Simulation summary

Formula	Symmetry	System	Functional	Remark	Result
monoclinic Si2Se3S	No. 8	N on the S site	r²SCAN+rVV10 with HSE06 band edges	further charges may be stable	acceptor ionization energy (0/−) 1.27 eV; (0/−) thermodynamic transition level below the conduction band edge 1.62 eV
orthorhombic perovskite scandium aluminate	-	missing O atom, on the 8d position, fractional coordinates 0.19, 0.56, 0.69	r²SCAN with HSE06 band edges	-	(2+/+) thermodynamic transition level above the valence band edge 3.32 eV; (2+/+) thermodynamic transition level below the conduction band edge 3.25 eV; (+/0) thermodynamic transition level above the valence band edge 3.92 eV; donor ionization energy (+/0) 2.66 eV; acceptor ionization energy (0/−) 5.87 eV; (0/−) thermodynamic transition level below the conduction band edge 0.70 eV
MgCd3Se4	P-43m	interstitial Cd	HSE	further charges may be stable	(2+/+) thermodynamic transition level above the valence band edge 1.94 eV; (2+/+) thermodynamic transition level below the conduction band edge 0.10 eV; (+/0) thermodynamic transition level above the valence band edge 2.01 eV; donor ionization energy (+/0) 0.03 eV
orthorhombic HfZrO4 (HZO)	No. 65	F on the O site, 4g site at (0.3, 0, 0)	r²SCAN with HSE06 band edges	further charges may be stable	(+/0) thermodynamic transition level above the valence band edge 4.66 eV; donor ionization energy (+/0) 0.63 eV
CuBSe2	Pna21	interstitial Cu	HSE	-	(+/0) thermodynamic transition level above the valence band edge 1.82 eV; donor ionization energy (+/0) 0.79 eV
bixbyite In2O3	Ia-3	interstitial O next to interstitial O	HSE	-	(2+/+) thermodynamic transition level above the valence band edge 0.70 eV; (2+/+) thermodynamic transition level below the conduction band edge 1.91 eV; (+/0) thermodynamic transition level above the valence band edge 1.10 eV; donor ionization energy (+/0) 1.50 eV; (0/2−) thermodynamic transition level above the valence band edge 2.40 eV; (0/2−) thermodynamic transition level below the conduction band edge 0.20 eV
orthorhombic SnMg2GeN4	No. 31	Mg-on-Sn antisite defect	r²SCAN with HSE06 band edges	-	(−/2−) thermodynamic transition level above the valence band edge 1.59 eV; (−/2−) thermodynamic transition level below the conduction band edge 1.14 eV
LaY7O12	C2/c	Zr on Y's site, site 4b at 0 0.5 0	DD-RSH-CAM	further charges may be stable	(+/0) thermodynamic transition level above the valence band edge 5.92 eV; donor ionization energy (+/0) 1.01 eV; acceptor ionization energy (0/−) 6.55 eV; (0/−) thermodynamic transition level below the conduction band edge 0.38 eV
orthorhombic CuYS2	No. 62	H interstitial	DD-RSH-CAM	-	(+/−) thermodynamic transition level above the valence band edge 2.01 eV; (+/−) thermodynamic transition level below the conduction band edge 1.09 eV
orthorhombic Te2SO7	No. 31	C on the O site, 2a (0, 0.36, 0.78)	r²SCAN+rVV10 with HSE06 band edges	The perfect crystal gains by a distortion that a defect or a carrier set off in another calculation, so it is probably unstable at 0 K, and these numbers are for the undistorted form	(−/2−) thermodynamic transition level above the valence band edge 2.44 eV; (−/2−) thermodynamic transition level below the conduction band edge 2.01 eV
cubic Cd3MgS4	No. 215	In on the Cd site	r²SCAN+rVV10 with HSE06 band edges	-	(+/0) thermodynamic transition level above the valence band edge 2.65 eV; donor ionization energy (+/0) 0.04 eV
cubic Y2(CO3)3 (yttrium carbonate)	No. 199	F on the O site, site multiplicity 12, Wyckoff letter b, coordinates 0.48, 0, 0.25	DD-RSH-CAM	further charges may be stable	(+/−) thermodynamic transition level above the valence band edge 6.56 eV; (+/−) thermodynamic transition level below the conduction band edge 3.89 eV
trigonal Cs2ZrF6 (cesium hexafluorozirconate)	No. 164	H interstitial	r²SCAN with HSE06 band edges	-	(+/−) thermodynamic transition level above the valence band edge 6.20 eV; (+/−) thermodynamic transition level below the conduction band edge 3.02 eV
chalcopyrite CuBS2	-	Si on the B site	HSE	-	(+/−) thermodynamic transition level above the valence band edge 2.40 eV; (+/−) thermodynamic transition level below the conduction band edge 0.37 eV
monoclinic Cd2MgTe3	No. 9	Al on the Mg site	r²SCAN+rVV10 with HSE06 band edges	-	(+/0) thermodynamic transition level above the valence band edge 2.12 eV; donor ionization energy (+/0) 0.02 eV
antiferrodistortive STO	-	Mg on the Ti site	HSE	sensitive to the host's soft mode; the perfect host can distort, which the reference lacks; the host may rearrange around Mg_Ti(0)	(0/2−) thermodynamic transition level above the valence band edge 0.69 eV; (0/2−) thermodynamic transition level below the conduction band edge 2.70 eV
monoclinic Cd2Si2AsP3	No. 5	missing Si atom	r²SCAN with HSE06 band edges	further charges may be stable	(2+/+) thermodynamic transition level above the valence band edge 0.51 eV; (2+/+) thermodynamic transition level below the conduction band edge 1.40 eV; (+/0) thermodynamic transition level above the valence band edge 0.65 eV; donor ionization energy (+/0) 1.26 eV; (0/2−) thermodynamic transition level above the valence band edge 1.50 eV; (0/2−) thermodynamic transition level below the conduction band edge 0.41 eV
Zn2GeSiP4	I-4	Ge on Zn's site, site 2a at 0 0 0	r²SCAN with HSE06 band edges	further charges may be stable	(2+/+) thermodynamic transition level above the valence band edge 1.19 eV; (2+/+) thermodynamic transition level below the conduction band edge 0.70 eV; (+/0) thermodynamic transition level above the valence band edge 1.47 eV; donor ionization energy (+/0) 0.42 eV
rhombohedral ZnMg4Se5	No. 160	missing Se atom, 3a (0, 0, 0.75)	r²SCAN+rVV10 with HSE06 band edges	-	(2+/0) thermodynamic transition level above the valence band edge 1.54 eV; (2+/0) thermodynamic transition level below the conduction band edge 1.51 eV
CaAl2Si2-type Cd2BaAs2	-	Cd-on-As antisite defect	DD-RSH-CAM	further charges may be stable	(3+/2+) thermodynamic transition level above the valence band edge 0.13 eV; (3+/2+) thermodynamic transition level below the conduction band edge 0.91 eV; (2+/+) thermodynamic transition level above the valence band edge 0.38 eV; (2+/+) thermodynamic transition level below the conduction band edge 0.66 eV; (+/0) thermodynamic transition level above the valence band edge 0.54 eV; donor ionization energy (+/0) 0.49 eV
Cu2HgIn2S5	Cm	Nd on Hg's site	HSE	4f levels left out	(+/0) thermodynamic transition level above the valence band edge 0.74 eV; donor ionization energy (+/0) 0.00 eV
luzonite-type Ga3InP4	-	Ni on the Ga site	HSE	-	acceptor ionization energy (0/−) 0.19 eV; (0/−) thermodynamic transition level below the conduction band edge 1.85 eV; (−/2−) thermodynamic transition level above the valence band edge 1.66 eV; (−/2−) thermodynamic transition level below the conduction band edge 0.39 eV
GeS2	I-42d	S on Ge's site	DD-RSH-CAM	-	(−/2−) thermodynamic transition level above the valence band edge 2.65 eV; (−/2−) thermodynamic transition level below the conduction band edge 1.78 eV
Si (silicon)	-	S-Au pair (S_Si–Au_Si)	r²SCAN	-	(+/0) thermodynamic transition level above the valence band edge 0.35 eV; acceptor ionization energy (0/−) 0.76 eV
Sc2Mo3O12	Pbcn	N on O's site, site 8d at 0.03 0.32 0.42	HSE	-	(3+/2+) thermodynamic transition level above the valence band edge 0.90 eV; (3+/2+) thermodynamic transition level below the conduction band edge 4.24 eV; acceptor ionization energy (0/−) 2.37 eV; (0/−) thermodynamic transition level below the conduction band edge 2.77 eV
rhombohedral NiCa4O6	No. 167	missing Ca atom, 6a (0, 0, 0.25)	r²SCAN with HSE06 band edges	further charges may be stable	acceptor ionization energy (0/−) 0.95 eV; (0/−) thermodynamic transition level below the conduction band edge 2.09 eV; (−/2−) thermodynamic transition level above the valence band edge 1.35 eV; (−/2−) thermodynamic transition level below the conduction band edge 1.69 eV
YAG garnet	-	Ti on the Y site	HSE	-	(+/0) thermodynamic transition level above the valence band edge 2.78 eV; donor ionization energy (+/0) 3.53 eV; acceptor ionization energy (0/−) 4.89 eV; (0/−) thermodynamic transition level below the conduction band edge 1.42 eV
monoclinic GaBa2GeN	No. 11	Ge-on-Ga antisite defect	r²SCAN+rVV10 with HSE06 band edges	-	(+/0) thermodynamic transition level above the valence band edge 0.37 eV; donor ionization energy (+/0) 0.01 eV
orthorhombic Ti2Ca3O7	No. 36	Ni on the Ti site	HSE	-	(2+/0) thermodynamic transition level above the valence band edge 0.74 eV; (2+/0) thermodynamic transition level below the conduction band edge 3.32 eV; acceptor ionization energy (0/−) 1.42 eV; (0/−) thermodynamic transition level below the conduction band edge 2.64 eV; (−/2−) thermodynamic transition level above the valence band edge 1.73 eV; (−/2−) thermodynamic transition level below the conduction band edge 2.33 eV
monoclinic RhAs2 (rhodium diarsenide)	No. 14	S on the As site, 4e Wyckoff site, (x, y, z) = (0.16, 0.13, 0.82)	r²SCAN with HSE06 band edges	further charges may be stable	(+/0) thermodynamic transition level above the valence band edge 0.63 eV; donor ionization energy (+/0) 0.09 eV
hexagonal CaZnOS (calcium zinc oxysulfide)	No. 186	Al on the Zn site	r²SCAN with HSE06 band edges	further charges may be stable	(+/−) thermodynamic transition level above the valence band edge 3.89 eV; (+/−) thermodynamic transition level below the conduction band edge 0.15 eV
α-Al2O3	R-3c	Mn on Al's site	HSE	-	(+/0) thermodynamic transition level above the valence band edge 2.63 eV; donor ionization energy (+/0) 5.47 eV; acceptor ionization energy (0/−) 3.82 eV; (0/−) thermodynamic transition level below the conduction band edge 4.28 eV